| compound | symmetry | case | functional | remark | result |
|---|---|---|---|---|---|
| GdMnRuGe₂ | I4̄m2 | - | DFT-PBEsol | not the ground state | density of states within about 0.2 eV of the Fermi level 0.393 states/eV per atom; spin polarisation near the Fermi level 8.60 %; largest spin moment on one atom 6.773 μB |
| Cu$_{3}$Ni$_{2}$ | Immm, #71 | - | DFT-r2SCAN | - | density of states within about 0.2 eV of the Fermi level 0.880 states/eV per atom; largest spin moment on one atom 0.480 μB |
| Ge$_{2}$Se$_{6}$Te | C2/m, #12 | biaxially strained by +1.6% in the (010) plane, cell otherwise fixed | OFR2 | - | density of states within about 0.2 eV of the Fermi level 0.147 states/eV per atom |
| Al$_{2}$CoCuRu | P4mm, #99 | shear strain of +3.6% between the [001] and [100] directions | HSE03 | - | density of states within about 0.2 eV of the Fermi level 0.538 states/eV per atom |
| CuF$_{4}$Ga | P$\bar{4}$3m, #215 | pressure: 4 GPa | rSCAN | - | density of states within about 0.2 eV of the Fermi level 1.212 states/eV per atom |
| HfTiV2N4 | Pmm2 | +1.6% uniaxial strain along [001] | AM05 | - | density of states within about 0.2 eV of the Fermi level 0.617 states/eV per atom |
| CdCu$_{7}$ | Fm$\bar{3}$m, #225 | - | MS-PBEl | - | density of states within about 0.2 eV of the Fermi level 0.313 states/eV per atom |
| GeRu$_{3}$ | Fm$\bar{3}$m, #225 | - | LDA+SOC | - | density of states within about 0.2 eV of the Fermi level 1.648 states/eV per atom; largest spin moment on one atom 0.536 μB; largest orbital moment on one atom, in size 0.029 μB |